Simulation summary

| crystal | symmetry | case | functional | remark | result |
|---|---|---|---|---|---|
| BaSr2F6 | I4/mmm | F vacancy, site 4d at 0 0.5 0.25 | HSE06 | further charges may be stable | (+/0) CTL above the VBM 7.21 eV; (+/0) CTL below the CBM 1.46 eV; (0/-) CTL above the VBM 8.42 eV; (0/-) CTL below the CBM 0.24 eV |
| Mg₂TaN₃ | C2/m, no. 12 | S substitutional on N, 8j site at (0.25, 0.17, 0.27) | HSE06 | - | (+/0) CTL above the VBM 2.13 eV; (+/0) CTL below the CBM 0.00 eV |
| Mg₂Ga₂SeS₄ | P-3m1, no. 164 | vacancy on the Mg sublattice | DD-RSH-CAM | - | (2+/0) CTL above the VBM 0.69 eV; (2+/0) CTL below the CBM 1.17 eV |
| Ba₃ZnPtO₆ | R-3c, no. 167 | antisite Zn on the Pt sublattice | HSE06 | further charges may be stable | (0/-) CTL above the VBM 0.70 eV; (0/-) CTL below the CBM 3.62 eV; (-/2-) CTL above the VBM 0.79 eV; (-/2-) CTL below the CBM 3.52 eV |
| Ag₂CdGeTe₂Se₂ | C2, no. 5 | Al substitutional on Ge | r2SCAN+rVV10 with HSE06 band edges | - | (0/-) CTL above the VBM 0.05 eV; (0/-) CTL below the CBM 0.74 eV |
| cubic In₂Ge₂O₇ | - | Sb substitutional on Ge | r2SCAN with HSE06 band edges | further charges may be stable | (+/0) CTL above the VBM 3.08 eV; (+/0) CTL below the CBM 0.01 eV |
| wolframite-type GaTaO4 | P2/c | interstitial Ta | HSE06 | - | (5+/4+) CTL above the VBM 3.77 eV; (5+/4+) CTL below the CBM 1.42 eV; (2+/+) CTL above the VBM 3.98 eV; (2+/+) CTL below the CBM 1.20 eV; (+/0) CTL above the VBM 4.24 eV; (+/0) CTL below the CBM 0.94 eV |
| MgGa2GeN4 | I-42m | Li on Mg's site | HSE06 | further charges may be stable | (0/-) CTL above the VBM 0.72 eV; (0/-) CTL below the CBM 2.71 eV |
| theta-Al₂O₃ | - | vacancy on the O sublattice, Wyckoff 4i, at 0.16 0 0.61 in direct coordinates | HSE06 | further charges may be stable | (2+/0) CTL above the VBM 3.47 eV; (2+/0) CTL below the CBM 3.11 eV |
| double perovskite Sr₂CaMoO₆ | - | N substitutional on O, 4e (0.36, 0.23, 0.05) | HSE06 | further charges may be stable | (3+/2+) CTL above the VBM 1.21 eV; (3+/2+) CTL below the CBM 2.57 eV; (2+/-) CTL above the VBM 2.11 eV; (2+/-) CTL below the CBM 1.68 eV |
| takedaite (Ca₃(BO₃)₂) | - | O self-interstitial | r2SCAN with HSE06 band edges | - | (+/0) CTL above the VBM 0.76 eV; (+/0) CTL below the CBM 6.00 eV; (0/-) CTL above the VBM 2.71 eV; (0/-) CTL below the CBM 4.05 eV; (-/2-) CTL above the VBM 2.85 eV; (-/2-) CTL below the CBM 3.90 eV |
| fergusonite HoTaO₄ | C2/c, no. 15 | Ta self-interstitial | HSE06 | further charges may be stable; 4f levels left out | (0/-) CTL above the VBM 4.70 eV; (0/-) CTL below the CBM 1.02 eV |
| Zn3BeS4 | I-42m | interstitial S | r2SCAN with HSE06 band edges | - | (2+/+) CTL above the VBM 0.19 eV; (2+/+) CTL below the CBM 3.81 eV; (+/0) CTL above the VBM 0.69 eV; (+/0) CTL below the CBM 3.31 eV; (0/2-) CTL above the VBM 3.45 eV; (0/2-) CTL below the CBM 0.55 eV |
| monoclinic HfO₂ | P2₁/c, no. 14 | C-H pair (C_O–Hᵢ) | HSE06 | C_O–H_i(+7) may not be converged; C_O–H_i(+5) may not be converged | (7+/5+) CTL above the VBM 1.35 eV; (7+/5+) CTL below the CBM 4.34 eV |
| AcSF | P4/nmm, no. 129 | Fe substitutional on Ac | HSE06 | - | (+/0) CTL above the VBM 0.21 eV; (+/0) CTL below the CBM 2.71 eV; (0/-) CTL above the VBM 0.93 eV; (0/-) CTL below the CBM 1.99 eV |
| Rb₂AgNbS₄ | Fddd, no. 70 | N substitutional on S | r2SCAN+rVV10 with HSE06 band edges | further charges may be stable | (0/-) CTL above the VBM 1.31 eV; (0/-) CTL below the CBM 1.82 eV |